First-principles data

formula & case & method & remark & result \\
\hline
Si(111), with one OH on each top Si atom & reaction O-H* + SiH3(NiPr2) → O-SiH3* + HNiPr2 (first ligand exchange), 1.15 nm² cell & transition-state theory on r2SCAN+rVV10 & this method missed its lab check on barriers & decadic logarithm of the unimolecular rate constant (s⁻¹) for reaction of the adsorbed complex at 100 °C 6.3; decadic logarithm of the unimolecular rate constant (s⁻¹) for reaction of the adsorbed complex at 200 °C 7.5; decadic logarithm of the unimolecular rate constant (s⁻¹) for reaction of the adsorbed complex at 300 °C 8.3; decadic logarithm of the unimolecular rate constant (s⁻¹) for reaction of the adsorbed complex at 400 °C 8.9 \\
hydroxylated α-cristobalite SiO₂(101) with 4.9 single silanols per nm² & etch step (*CH2)(*O)2SiF + HF(g) + NH3(g) → (*O)2SiF2 + *CH3 + NH3(g) (HF breaking the Si-C back bond, with NH3 as the proton's relay; CH2 in place of one of the site's O neighbours), 1.63 nm² surface cell & transition-state theory on RPBE//r2SCAN+rVV10 & r2SCAN+rVV10 missed its lab check on barriers & common logarithm of the elementary-step rate constant in s⁻¹ at 25 °C, referenced to the adsorbed state -30.9; common logarithm of the elementary-step rate constant in s⁻¹ at 250 °C, referenced to the adsorbed state -12.4; common logarithm of the elementary-step rate constant in s⁻¹ at 600 °C, referenced to the adsorbed state -2.6 \\